Relaxed structures from a DFT study of an O vacancy near the interface of Al2O3 on Ge(001)

They can include metastable forms and reference structures, such as a clean host or a free molecule. Learned potentials proposed many of the starting structures, and made any amorphous part.

A periodic cell (Al52Ge96H4O89), relaxed in r2SCAN:
241
Lattice="11.3521 0 0 0 11.3521 0 0.9681 0.4424 29.8057" pbc="T T T"
O 8.519 8.748 0.082
Ge 5.017 10.562 0.426
Ge 2.058 1.952 0.516
Ge 4.397 4.231 0.484
Ge 7.473 1.414 0.705
Ge 10.589 4.871 0.728
Ge 1.07 6.534 0.812
Ge 7.46 7.441 0.825
Ge 9.873 9.705 0.882
Ge 3.347 0.306 1.888
Ge 5.967 2.927 1.922
Ge 0.287 3.021 1.909
Ge 3.071 5.728 1.959
Ge 5.825 8.785 1.976
Ge 8.842 5.844 2.097
Ge 0.233 8.46 2.076
Ge 8.765 0.05 2.202
Ge 1.752 10.107 3.218
Ge 4.465 7.239 3.334
Ge 10.282 1.54 3.387
Ge 7.337 4.398 3.369
Ge 4.628 1.58 3.499
Ge 1.751 4.286 3.46
Ge 7.328 9.981 3.546
Ge 10.182 7.215 3.623
Ge 0.359 0.117 4.775
Ge 8.797 2.956 4.78
Ge 5.929 5.835 4.782
Ge 3.079 8.665 4.761
Ge 5.974 0.112 4.91
Ge 3.15 2.922 4.903
Ge 0.308 5.726 4.869
Ge 8.764 8.626 4.976
Ge 4.55 4.401 6.248
Ge 1.696 7.22 6.235
Ge 4.514 10.029 6.242
Ge 10.249 10.087 6.249
Ge 1.729 1.49 6.29
Ge 7.413 1.544 6.271
Ge 10.213 4.334 6.254
Ge 7.341 7.178 6.307
Ge 8.834 0.13 7.688
Ge 0.276 2.922 7.671
Ge 5.964 2.965 7.662
Ge 8.797 5.748 7.672
Ge 3.124 5.802 7.661
Ge 0.27 8.621 7.661
Ge 5.927 8.628 7.679
Ge 3.136 11.421 7.697
Ge 4.559 1.514 9.094
Ge 10.229 1.536 9.122
Ge 1.708 4.353 9.083
Ge 7.383 4.352 9.093
Ge 4.531 7.203 9.089
Ge 10.21 7.181 9.09
Ge 1.7 10.011 9.084
Ge 7.38 10.043 9.085
Ge 3.105 2.902 10.512
Ge 8.772 2.934 10.517
Ge 5.974 5.797 10.475
Ge 11.647 5.77 10.518
Ge 3.091 8.579 10.494
Ge 8.769 8.585 10.502
Ge 5.999 11.479 10.536
Ge 11.673 11.461 10.485
Ge 4.568 4.356 11.844
Ge 10.228 10.042 11.824
Ge 10.198 4.343 11.91
Ge 4.508 10.017 11.851
Ge 1.696 1.481 11.989
Ge 7.404 1.552 12.012
Ge 1.712 7.182 11.973
Ge 7.348 7.174 11.969
Ge 3.161 5.678 13.313
Ge 5.868 8.627 13.314
Ge 11.607 8.676 13.287
Ge 8.9 11.417 13.314
Ge 11.536 2.882 13.363
Ge 5.922 3.022 13.37
Ge 8.798 5.732 13.366
Ge 3.18 11.389 13.365
Ge 7.316 10.104 14.614
Ge 1.739 4.222 14.696
Ge 10.201 7.277 14.684
Ge 4.575 1.515 14.766
Ge 4.524 7.115 14.774
Ge 1.666 10.004 14.809
Ge 10.271 1.389 14.941
Ge 7.489 4.243 14.887
Ge 11.762 5.86 15.871
Ge 6.454 0.574 15.961
Ge 2.609 2.297 16.004
Ge 8.627 8.66 16.011
Ge 6.38 6.074 16.059
Ge 2.825 8.313 16.119
Ge 8.316 2.255 16.151
Ge 0.854 0.474 16.29
O 7.513 7.359 16.687
O 1.491 7.101 16.796
H 10.993 5.215 17.029
H 6.092 0.28 17.408
O 3.615 9.186 17.382
O 9.16 9.624 17.361
O 6.171 3.273 17.471
O 2.761 2.59 17.709
O 5.908 6.005 17.821
O 8.68 2.312 17.938
O 0.85 0.316 18.191
O 6.463 9.3 18.209
Al 5.558 4.441 18.569
Al 0.997 6.942 18.591
Al 6.646 7.536 18.561
Al 4.752 9.267 18.662
Al 6.998 2.399 18.839
O 1.573 5.28 18.815
Al 1.569 2.117 18.863
O 11.366 2.952 18.92
O 1.291 8.587 19.014
Al 8.433 9.5 18.985
O 5.787 1.239 19.194
O 10.74 6.369 19.289
O 8.185 7.737 19.395
Al 11.764 10.023 19.373
Al 9.804 2.254 19.489
O 5.043 7.766 19.553
O 4.344 4.628 19.781
Al 11.255 4.645 19.826
O 10.15 9.311 19.813
O 6.739 3.959 19.897
O 4.42 10.441 19.943
O 7.733 10.699 20.077
O 8.119 1.899 20.218
Al 2.625 4.791 20.152
Al 6.03 11.286 20.225
O 2.386 2.796 20.291
Al 9.821 7.543 20.331
O 10.283 0.735 20.548
O 9.712 3.851 20.481
O 1.381 10.832 20.723
O 2.914 6.505 20.977
Al 3.108 10.508 21.141
Al 5.583 4.424 21.228
O 1.026 4.852 21.223
Al 4.428 7.472 21.194
Al 8.531 0.403 21.349
Al 8.282 3.276 21.385
O 5.619 6.168 21.645
Al 11.579 0.489 21.723
O 11.207 7.367 21.72
O 8.779 7.034 21.802
Al 1.392 6.469 21.895
Al 2.679 2.384 21.985
O 3.493 8.974 21.997
O 6.26 11.572 21.994
O 3.431 0.654 22.107
O 4.501 3.324 22.117
O 6.288 8.564 22.116
Al 7.058 7.013 22.27
O 0.921 1.911 22.428
O 7.206 4.266 22.367
O 8.746 1.84 22.472
O 8.513 10.431 22.691
Al 10.043 7.114 23.044
Al 4.921 0.627 23.096
Al 6.786 9.903 23.121
O 11.269 10.889 23.18
O 1.771 6.559 23.548
O 2.547 3.248 23.595
Al 3.866 9.08 23.755
Al 4.266 3.48 23.881
O 7.383 6.462 23.945
O 5.12 10.392 23.869
Al 9.752 10.28 24.002
Al 0.854 2.7 24.126
Al 7.108 4.609 24.127
Al 8.833 1.891 24.196
O 10.379 5.803 24.233
O 9.999 8.473 24.166
O 4.832 1.851 24.347
O 4.435 7.619 24.401
O 10.274 2.904 24.454
O 5.296 4.798 24.546
O 7.36 2.789 24.603
O 2.587 10.022 24.643
Al 1.045 10.924 24.589
Al 12.13 5.918 24.724
O 7.159 9.15 24.845
O 9.013 11.644 24.975
O 1.29 1.235 25.115
O 0.822 4.248 25.238
Al 9.937 4.414 25.419
Al 7.644 7.486 25.368
Al 4.898 6.363 25.451
O 11.188 10.082 25.591
O 8.154 4.738 25.695
Al 10.715 8.266 25.937
Al 5.165 1.487 26.088
O 12.035 7.005 26.118
O 6.571 0.399 26.192
Al 6.429 9.993 26.285
Al 7.296 3.263 26.362
O 9.047 7.651 26.408
Al 3.25 10.151 26.371
O 3.715 0.585 26.478
O 6.343 6.901 26.472
O 2.751 3.104 26.678
O 3.768 5.889 26.729
Al 8.391 11.721 26.728
Al 2.115 1.447 26.811
O 5.635 3.01 26.838
O 8.467 2.172 27.013
Al 0.894 3.851 27.009
O 2.765 8.515 26.974
O 4.886 9.609 26.965
O 10.428 4.061 27.089
O 1.685 10.962 27.239
Al 2.146 6.844 27.274
O 7.929 9.985 27.325
Al 11.254 10.58 27.448
O 11.931 2.184 27.55
O 9.985 0.41 27.568
Al 3.469 4.355 27.62
O 10.716 8.908 27.662
Al 10.126 2.287 27.806
O 1.776 5.106 27.884
Al 8.982 8.677 27.948
Al 6.396 6.827 28.28
Al 3.885 8.618 28.446
O 6.24 5.19 28.878
O 8.003 7.46 28.893
H 5.554 10.523 28.873
O 2.62 1.347 28.978
O 2.547 7.335 28.981
Al 2.128 11.027 29.006
O 5.252 7.791 29.078
H 10.963 5.044 29.166
O 11.761 10.8 29.318
O 3.954 3.768 29.371
O 9.636 2.585 29.49
O 3.299 9.919 29.474
O 7.319 0.736 29.681

A periodic cell (Al52Ge96H4O89), relaxed in r2SCAN:
241
Lattice="11.3521 0 0 0 11.3521 0 0.9681 0.4424 29.8057" pbc="T T T"
O 8.524 8.743 0.078
Ge 5.022 10.578 0.422
Ge 2.058 1.956 0.52
Ge 4.397 4.232 0.481
Ge 7.477 1.427 0.685
Ge 10.593 4.887 0.738
Ge 1.075 6.547 0.813
Ge 7.461 7.446 0.838
Ge 9.879 9.708 0.876
Ge 3.359 0.328 1.893
Ge 5.979 2.943 1.916
Ge 0.301 3.042 1.919
Ge 3.083 5.751 1.951
Ge 5.836 8.81 1.979
Ge 8.854 5.863 2.111
Ge 0.244 8.479 2.075
Ge 8.779 0.074 2.183
Ge 1.758 10.132 3.22
Ge 4.47 7.266 3.334
Ge 10.286 1.565 3.388
Ge 7.343 4.418 3.372
Ge 4.641 1.609 3.501
Ge 1.767 4.32 3.461
Ge 7.341 10.016 3.539
Ge 10.195 7.244 3.628
Ge 0.368 0.147 4.777
Ge 8.807 2.988 4.785
Ge 5.94 5.868 4.781
Ge 3.089 8.697 4.764
Ge 5.991 0.147 4.91
Ge 3.172 2.966 4.904
Ge 0.326 5.761 4.872
Ge 8.779 8.666 4.973
Ge 1.706 7.26 6.243
Ge 4.525 10.071 6.241
Ge 1.743 1.538 6.276
Ge 7.423 1.581 6.279
Ge 4.568 4.446 6.263
Ge 10.227 4.376 6.254
Ge 7.352 7.219 6.299
Ge 10.257 10.123 6.259
Ge 3.152 0.13 7.687
Ge 8.847 0.177 7.7
Ge 0.293 2.965 7.663
Ge 5.989 3.012 7.677
Ge 8.814 5.803 7.668
Ge 3.141 5.856 7.673
Ge 0.286 8.666 7.673
Ge 5.944 8.673 7.673
Ge 4.569 1.568 9.104
Ge 10.25 1.59 9.124
Ge 1.72 4.396 9.078
Ge 7.423 4.403 9.1
Ge 10.216 7.231 9.106
Ge 4.547 7.272 9.097
Ge 1.712 10.088 9.073
Ge 7.383 10.093 9.09
Ge 0.341 0.176 10.493
Ge 6.007 0.18 10.547
Ge 3.113 2.958 10.523
Ge 8.826 2.997 10.537
Ge 5.993 5.846 10.456
Ge 11.658 5.802 10.516
Ge 3.117 8.693 10.485
Ge 8.786 8.661 10.517
Ge 4.588 4.42 11.829
Ge 7.353 7.231 11.947
Ge 1.727 7.269 11.896
Ge 4.497 10.126 11.907
Ge 10.238 10.139 11.851
Ge 1.701 1.539 12.021
Ge 7.432 1.609 11.996
Ge 10.279 4.355 11.976
Ge 3.16 5.797 13.223
Ge 11.622 8.715 13.245
Ge 5.925 3.038 13.331
Ge 8.836 5.798 13.318
Ge 5.874 8.695 13.295
Ge 8.937 11.538 13.364
Ge 11.641 2.92 13.503
Ge 3.178 11.528 13.458
Ge 7.322 10.173 14.571
Ge 1.927 4.327 14.712
Ge 4.503 7.197 14.729
Ge 10.204 7.339 14.656
Ge 7.494 4.319 14.772
Ge 1.665 10.021 14.798
Ge 4.519 1.713 14.859
Ge 10.118 1.621 15.11
Ge 11.788 5.902 15.776
Ge 6.374 0.58 15.922
Ge 6.345 6.117 15.941
Ge 8.584 8.681 15.962
Ge 2.805 8.32 16.142
Ge 7.98 2.447 16.384
Ge 11.617 11.314 16.395
Ge 3.466 3.336 16.453
O 7.514 7.345 16.616
O 1.478 7.093 16.828
H 11.041 5.242 16.96
O 2.13 2.383 17.278
O 9.139 9.591 17.339
H 6.014 11.495 17.329
O 6.459 3.18 17.431
O 3.539 9.135 17.474
O 5.923 5.947 17.711
O 11.76 10.828 18.027
O 8.707 2.25 18.107
O 6.476 9.225 18.171
Al 5.531 4.37 18.412
Al 6.645 7.447 18.51
Al 0.99 6.687 18.567
Al 1.606 3.177 18.701
O 1.773 5.057 18.738
Al 4.775 9.203 18.658
Al 7.058 2.389 19.008
Al 8.407 9.428 18.96
O 11.259 3.114 19.094
O 5.759 1.301 19.26
O 10.726 6.177 19.334
O 1.295 8.209 19.289
O 8.175 7.64 19.358
Al 11.759 9.692 19.412
O 5.086 7.708 19.549
Al 9.785 2.206 19.624
O 4.403 4.686 19.713
O 6.719 3.984 19.78
O 10.097 9.172 19.823
O 4.453 10.396 19.923
O 7.716 10.656 20.05
O 2.46 3.026 20.246
Al 11.051 4.605 20.17
Al 6.022 11.284 20.211
Al 2.752 4.904 20.285
Al 9.788 7.45 20.318
O 8.069 1.867 20.41
O 10.233 0.688 20.593
O 1.358 10.684 20.686
O 9.682 3.741 20.83
Al 5.629 4.401 21.139
O 3.016 6.521 21.077
Al 3.102 10.475 21.086
O 1.054 4.996 21.234
Al 4.557 7.505 21.241
Al 8.509 11.634 21.4
O 5.667 6.11 21.641
Al 11.605 0.416 21.661
Al 8.326 3.077 21.696
O 11.163 7.379 21.708
O 8.772 6.958 21.799
Al 2.707 2.387 21.883
Al 1.421 6.634 21.88
O 3.446 0.65 22.018
O 4.519 3.327 22.049
O 3.5 8.975 21.99
O 6.266 11.498 21.994
O 6.227 8.482 22.114
O 0.951 1.877 22.325
Al 7.071 6.95 22.278
O 7.177 4.173 22.392
O 8.762 1.625 22.635
O 8.487 10.294 22.697
Al 10.037 7.089 23.046
Al 4.905 0.581 23.065
Al 6.746 9.832 23.129
O 11.26 10.863 23.16
O 2.558 3.23 23.511
O 1.708 6.698 23.555
Al 4.278 3.456 23.815
Al 3.831 9.044 23.753
O 5.095 10.354 23.862
O 7.386 6.419 23.951
Al 9.751 10.223 23.993
Al 0.879 2.673 24.062
Al 7.084 4.571 24.142
O 10.378 5.764 24.214
O 9.995 8.429 24.181
O 4.836 1.825 24.302
Al 8.851 1.81 24.345
O 10.281 2.875 24.443
O 4.424 7.581 24.382
O 5.28 4.764 24.542
O 7.364 2.754 24.614
O 2.574 9.999 24.635
Al 1.035 10.894 24.567
Al 12.131 5.911 24.7
O 7.125 9.093 24.847
O 9.019 11.533 25.025
O 1.304 1.214 25.059
O 0.862 4.229 25.18
Al 9.931 4.393 25.397
Al 4.886 6.336 25.449
Al 7.642 7.442 25.38
O 11.206 10.045 25.589
O 8.149 4.712 25.699
Al 10.717 8.233 25.945
Al 5.177 1.459 26.054
O 12.019 6.959 26.125
O 6.574 11.71 26.191
Al 6.417 9.951 26.289
O 3.719 0.566 26.441
Al 7.304 3.235 26.37
O 9.044 7.618 26.418
Al 3.238 10.13 26.362
O 6.334 6.867 26.472
O 2.76 3.086 26.656
O 3.758 5.869 26.726
Al 2.123 1.427 26.765
O 5.652 2.962 26.837
Al 8.389 11.65 26.764
O 8.515 2.124 26.92
Al 0.905 3.828 26.959
O 2.748 8.492 26.959
O 4.869 9.582 26.959
O 10.445 4.042 27.052
O 1.693 10.956 27.226
Al 2.134 6.819 27.271
O 7.91 9.935 27.341
Al 11.265 10.55 27.449
O 11.935 2.153 27.49
Al 3.455 4.337 27.621
O 9.983 11.72 27.598
O 10.718 8.88 27.662
Al 10.143 2.258 27.776
O 1.765 5.075 27.87
Al 8.987 8.643 27.961
Al 6.397 6.808 28.283
Al 3.878 8.598 28.432
O 6.241 5.169 28.866
O 8.003 7.438 28.91
H 5.543 10.533 28.876
O 2.614 1.351 28.984
O 2.544 7.315 28.971
Al 2.139 11.028 28.998
O 5.247 7.775 29.066
H 10.973 5.061 29.173
O 11.775 10.778 29.306
O 9.609 2.6 29.434
O 3.952 3.768 29.366
O 3.302 9.908 29.453
O 7.324 0.748 29.655

A periodic cell (Al52Ge96H4O89, charge -1, net moment 1 μB), relaxed in r2SCAN:
241
Lattice="11.3521 0 0 0 11.3521 0 0.9681 0.4424 29.8057" pbc="T T T"
O 8.516 8.762 0.081
Ge 5.039 10.562 0.436
Ge 2.073 1.959 0.511
Ge 4.408 4.231 0.47
Ge 7.493 1.415 0.7
Ge 10.605 4.869 0.737
Ge 1.082 6.535 0.813
Ge 7.469 7.447 0.838
Ge 9.883 9.713 0.879
Ge 3.366 0.313 1.885
Ge 5.988 2.932 1.908
Ge 0.313 3.024 1.916
Ge 3.092 5.736 1.947
Ge 5.847 8.794 1.996
Ge 8.862 5.849 2.1
Ge 0.251 8.468 2.066
Ge 8.786 0.059 2.202
Ge 1.774 10.107 3.215
Ge 4.485 7.238 3.335
Ge 10.309 1.54 3.388
Ge 7.359 4.396 3.366
Ge 4.659 1.584 3.492
Ge 1.785 4.293 3.457
Ge 10.21 7.22 3.621
Ge 7.36 9.987 3.552
Ge 0.388 0.117 4.772
Ge 8.827 2.959 4.778
Ge 5.954 5.834 4.778
Ge 3.103 8.666 4.761
Ge 6.007 0.119 4.908
Ge 3.189 2.932 4.897
Ge 0.342 5.732 4.865
Ge 8.796 8.629 4.978
Ge 10.252 4.334 6.249
Ge 1.728 7.221 6.241
Ge 4.548 10.031 6.234
Ge 1.768 1.496 6.271
Ge 7.451 1.544 6.274
Ge 4.587 4.405 6.256
Ge 7.37 7.174 6.298
Ge 10.285 10.086 6.251
Ge 8.876 0.131 7.694
Ge 0.324 2.922 7.662
Ge 6.011 2.968 7.666
Ge 3.158 5.807 7.672
Ge 8.834 5.751 7.66
Ge 0.308 8.625 7.668
Ge 5.961 8.626 7.67
Ge 3.175 11.432 7.679
Ge 4.595 1.518 9.085
Ge 10.297 1.528 9.12
Ge 1.745 4.348 9.091
Ge 7.45 4.344 9.093
Ge 4.569 7.214 9.097
Ge 10.242 7.177 9.086
Ge 1.751 10.026 9.071
Ge 7.416 10.034 9.078
Ge 3.151 2.897 10.52
Ge 8.863 2.934 10.519
Ge 6.021 5.784 10.454
Ge 11.674 5.766 10.521
Ge 3.13 8.61 10.5
Ge 8.817 8.592 10.504
Ge 0.395 11.465 10.496
Ge 6.035 11.476 10.52
Ge 4.614 4.367 11.835
Ge 10.299 10.034 11.822
Ge 1.731 7.204 11.945
Ge 7.388 7.16 11.947
Ge 4.53 10.068 11.873
Ge 1.756 1.489 12.028
Ge 7.481 1.519 11.964
Ge 10.299 4.304 11.96
Ge 5.985 2.966 13.305
Ge 3.132 5.664 13.261
Ge 8.848 5.715 13.347
Ge 5.894 8.623 13.272
Ge 11.667 8.687 13.327
Ge 9.019 11.456 13.306
Ge 11.682 2.898 13.48
Ge 3.202 11.403 13.462
Ge 7.446 10.024 14.507
Ge 4.486 7.135 14.688
Ge 10.264 7.203 14.687
Ge 4.612 1.605 14.806
Ge 2.076 4.077 14.818
Ge 7.524 4.195 14.815
Ge 1.598 10.116 14.902
Ge 10.495 1.274 15.003
Ge 6.66 0.572 15.781
Ge 0.55 5.747 15.795
Ge 6.274 5.985 15.934
Ge 8.59 8.494 16.012
Ge 8.514 2.254 16.084
Ge 2.773 8.319 16.092
O 7.421 7.195 16.685
Ge 0.976 0.426 16.787
O 1.492 7.044 16.838
H 11.117 5.137 16.988
H 6.405 11.448 17.216
O 9.049 9.431 17.381
O 3.52 9.084 17.456
O 5.821 3.074 17.615
Ge 4.421 1.662 17.662
O 5.65 5.845 17.671
O 3.344 3.344 17.788
O 8.658 2.478 17.923
O 11.628 10.803 18.075
Al 4.788 4.379 18.247
O 6.41 9.143 18.194
Al 6.548 7.338 18.505
Al 0.976 6.764 18.581
Al 1.82 3.356 18.695
Al 4.713 9.143 18.669
Al 7.015 2.485 18.894
O 1.803 5.189 18.886
O 11.424 3.114 18.971
Al 8.308 9.328 18.976
O 5.712 1.285 19.245
O 10.722 6.196 19.331
O 1.268 8.261 19.336
O 8.077 7.539 19.39
Al 11.668 9.713 19.427
Al 9.846 2.218 19.488
O 5.007 7.661 19.584
O 4.421 4.759 19.885
O 10.009 9.134 19.852
O 4.408 10.399 19.896
O 7.657 10.604 20.044
O 8.141 1.753 20.125
O 6.876 3.822 20.071
Al 11.105 4.607 20.107
Al 5.995 11.23 20.216
O 2.46 3.095 20.337
Al 9.735 7.418 20.331
Al 2.735 4.966 20.467
O 10.281 0.712 20.56
O 9.687 3.708 20.622
O 1.34 10.689 20.718
Al 3.071 10.486 21.094
Al 5.656 4.439 21.213
O 2.983 6.571 21.212
Al 8.547 0.327 21.285
O 1.002 5.025 21.311
Al 4.541 7.531 21.306
Al 8.133 3.193 21.351
Al 11.618 0.445 21.662
O 5.637 6.144 21.723
O 11.114 7.41 21.73
O 8.742 6.96 21.826
Al 2.696 2.406 21.941
Al 1.356 6.683 21.936
O 3.418 0.672 22.02
O 3.506 9.02 22.015
O 6.189 11.512 21.967
O 4.543 3.336 22.107
O 6.224 8.517 22.122
O 0.945 1.903 22.35
Al 7.054 6.971 22.318
O 8.582 1.76 22.44
O 7.243 4.28 22.442
O 8.476 10.381 22.659
Al 4.873 0.613 23.074
Al 9.997 7.119 23.071
Al 6.739 9.891 23.108
O 11.241 10.907 23.163
O 2.545 3.274 23.541
O 1.639 6.775 23.609
Al 3.826 9.089 23.776
Al 4.273 3.488 23.858
O 5.088 10.395 23.882
O 7.373 6.477 23.997
Al 9.719 10.281 23.976
Al 8.783 1.881 24.149
Al 0.847 2.704 24.067
Al 7.097 4.61 24.166
O 10.337 5.803 24.248
O 9.952 8.48 24.185
O 4.8 1.843 24.322
O 10.242 2.895 24.382
O 4.413 7.615 24.384
O 7.333 2.773 24.635
O 5.28 4.801 24.565
O 2.557 10.038 24.644
Al 1.013 10.93 24.573
Al 12.081 5.945 24.737
O 7.127 9.161 24.839
O 8.985 11.642 24.951
O 1.281 1.249 25.07
O 12.166 4.252 25.185
Al 9.908 4.389 25.389
Al 7.63 7.515 25.394
Al 4.889 6.375 25.454
O 11.176 10.084 25.585
O 8.138 4.723 25.719
Al 10.693 8.275 25.953
Al 5.148 1.492 26.066
O 6.553 0.408 26.186
O 11.986 6.989 26.163
Al 6.406 10.006 26.285
Al 7.277 3.253 26.386
O 9.028 7.667 26.433
Al 3.224 10.157 26.373
O 3.701 0.589 26.458
O 6.323 6.925 26.483
O 2.745 3.109 26.634
O 3.757 5.893 26.724
Al 8.377 11.727 26.715
Al 2.107 1.453 26.776
O 5.604 3.011 26.838
O 8.445 2.168 27.042
Al 0.893 3.846 26.966
O 10.426 4.039 27.047
O 2.744 8.511 26.958
O 4.863 9.612 26.956
O 1.676 10.976 27.225
Al 2.128 6.837 27.275
O 7.911 9.997 27.32
Al 11.249 10.589 27.442
O 9.98 0.416 27.538
O 11.933 2.181 27.517
Al 3.472 4.344 27.598
O 10.703 8.927 27.668
Al 10.126 2.284 27.793
O 1.771 5.089 27.861
Al 8.97 8.7 27.969
Al 6.39 6.839 28.289
Al 3.866 8.616 28.435
O 6.25 5.194 28.863
O 7.99 7.479 28.906
H 5.568 10.507 28.892
O 2.619 1.365 28.968
O 2.534 7.333 28.971
Al 2.12 11.05 28.997
O 5.231 7.794 29.074
H 10.99 5.045 29.17
O 11.754 10.82 29.305
O 3.961 3.774 29.35
O 3.283 9.928 29.446
O 9.663 2.578 29.482
O 7.341 0.731 29.676
